First-principles data

crystal & space group & system & functional & remark & result \\
\hline
LiCaGaAs2 & P3m1 & - & SevenNet-l3i5+D3(BJ) (machine-learned potential) & - & lowest ω$_{opt}$(Γ) (< 0 if imaginary) 71.29 cm-1 \\
MoNb & Cmmm & +1.5% biaxial strain in the (100) plane & PBE & - & lowest ω$_{opt}$(Γ) (< 0 if imaginary) 183.2 cm-1 \\
rock-salt GeC & Fm-3m & +1.5% biaxial strain in the (001) plane & PET-OMat-S (machine-learned potential) & - & lowest ω$_{opt}$(Γ) (< 0 if imaginary) -36.86 cm-1 \\
B11 CuTi & - & - & EAM (force field) & - & lowest ω$_{opt}$(Γ) (< 0 if imaginary) 166.8 cm-1 \\
LiInO & P4/mmm & +1.5% biaxial strain in the (001) plane & r2SCAN & - & lowest ω$_{opt}$(Γ) (< 0 if imaginary) 76.15 cm-1 \\
AlPS$_4$ & P-42c & +0.8% biaxial strain in the (001) plane & PBE+D3(BJ) & - & lowest ω$_{opt}$(Γ) (< 0 if imaginary) 70.42 cm-1; mean electronic dielectric constant ε$_∞$ 4.670; static refractive index n(0) averaged over directions 2.161; birefringence (n$_e$ − n$_o$) -0.025 \\
Ni$_2$Sc$_2$N$_3$I$_3$ & P-6m2 & - & PET-OMat-S (machine-learned potential) & - & lowest ω$_{opt}$(Γ) (< 0 if imaginary) -251.2 cm-1 \\
MoS$_2$ & - & free-standing 2D crystal & GFN1-xTB (tight binding) & - & lowest ω$_{opt}$(Γ) (< 0 if imaginary) 241.9 cm-1 \\
Ga$_3$Y & Pm-3m & at 10 GPa & PBEsol & - & lowest ω$_{opt}$(Γ) (< 0 if imaginary) 126.1 cm-1 \\
BiTiO$_3$ & R-3 & - & SevenNet-0+D3(BJ) (machine-learned potential) & doubtful: it relaxed to a cell whose proportions differ from the given one's by over 8% & lowest ω$_{opt}$(Γ) (< 0 if imaginary) 73.66 cm-1 \\
wurtzite InSb & - & - & SevenNet-l3i5 (machine-learned potential) & - & lowest ω$_{opt}$(Γ) (< 0 if imaginary) 25.51 cm-1 \\
alpha-Sc & - & - & PBE & - & lowest ω$_{opt}$(Γ) (< 0 if imaginary) 132.6 cm-1 \\
Ir$_3$LaGe$_2$ & P6/mmm & - & PBE & - & lowest ω$_{opt}$(Γ) (< 0 if imaginary) 39.24 cm-1 \\
BiCd$_2$ & P6/mmm & on the lattice of In2Bi & PBE & - & lowest ω$_{opt}$(Γ) (< 0 if imaginary) -37.89 cm-1 \\
ScCsSeTe & Fmmm & - & PET-OMAD-S (machine-learned potential) & - & lowest ω$_{opt}$(Γ) (< 0 if imaginary) 41.36 cm-1 \\
CoIrMo$_2$ & P3m1 & - & MACE-MPA-0 (machine-learned potential) & - & lowest ω$_{opt}$(Γ) (< 0 if imaginary) 41.86 cm-1 \\
ordered Hg$_{0.5}$Zn$_{0.5}$S & P3m1 & at 1 GPa & Stillinger-Weber (force field) & - & lowest ω$_{opt}$(Γ) (< 0 if imaginary) 77.97 cm-1 \\
Si$_8$C$_7$Ge & Pm & - & PET-OMAD-S (machine-learned potential) & - & lowest ω$_{opt}$(Γ) (< 0 if imaginary) 122.9 cm-1 \\
RhHfSiP & P4/nmm & - & PET-OMAD-S (machine-learned potential) & - & lowest ω$_{opt}$(Γ) (< 0 if imaginary) 35.79 cm-1 \\
InGaSe3 & P63/mmc & - & PET-MAD-S 1.6 (machine-learned potential) & - & lowest ω$_{opt}$(Γ) (< 0 if imaginary) -132.2 cm-1 \\
Si3Fe & Fm-3m & - & MACE-MPA-0 (machine-learned potential) & - & lowest ω$_{opt}$(Γ) (< 0 if imaginary) -69.60 cm-1 \\
Al$_6$P$_2$As$_3$Sb & Cm & +0.8% uniaxial strain along [001] & PET-MAD-S 1.6 (machine-learned potential) & - & lowest ω$_{opt}$(Γ) (< 0 if imaginary) 79.68 cm-1 \\
CsS$_2$O$_6$ & Fd-3m & - & PBE & - & lowest ω$_{opt}$(Γ) (< 0 if imaginary) -516.2 cm-1 \\
hexagonal LiO & - & +0.5% uniaxial strain along [11-20] & PBEsol & - & lowest ω$_{opt}$(Γ) (< 0 if imaginary) 133.1 cm-1; mean electronic dielectric constant ε$_∞$ 3.207; static refractive index n(0) averaged over directions 1.791 \\
rock-salt CdO & - & +1.6% uniaxial strain along [110] & PET-OMat-S (machine-learned potential) & - & lowest ω$_{opt}$(Γ) (< 0 if imaginary) 214.2 cm-1 \\
AlNi$_2$Sb & P4mm & - & PBE & - & lowest ω$_{opt}$(Γ) (< 0 if imaginary) 103.8 cm-1 \\
Ge$_3$C & P-4m2 & - & r2SCAN & - & lowest ω$_{opt}$(Γ) (< 0 if imaginary) 111.5 cm-1 \\
MoTiN$_2$ & P4/mmm & - & PET-OMAD-S (machine-learned potential) & - & lowest ω$_{opt}$(Γ) (< 0 if imaginary) -266.0 cm-1 \\
W2S3Se & P3m1 & - & PBE+D3(BJ) & - & lowest ω$_{opt}$(Γ) (< 0 if imaginary) 28.55 cm-1; mean electronic dielectric constant ε$_∞$ 12.08; static refractive index n(0) averaged over directions 3.475 \\
ordered TiS$_{0.5}$Se$_{1.5}$ & P3m1 & - & GFN1-xTB (tight binding) & doubtful: it relaxed to a cell whose proportions differ from the given one's by over 8% & lowest ω$_{opt}$(Γ) (< 0 if imaginary) -35.36 cm-1 \\
InSe & - & free-standing 2D crystal, -1% biaxial strain in its plane & PET-OMat-S (machine-learned potential) & - & lowest ω$_{opt}$(Γ) (< 0 if imaginary) 28.17 cm-1 \\
V$_2$Nb$_3$N$_5$ & R-3m & - & PET-OMat-S (machine-learned potential) & - & lowest ω$_{opt}$(Γ) (< 0 if imaginary) 35.60 cm-1 \\